DFT results

At the r²SCAN+rVV10 level, EtCOOH adsorbed on a free monolayer of MoS2 (molecularly adsorbed at 0.72 per nm²) shows a d_min(H_ads···S_surf), nonbonded of 2.96 Å.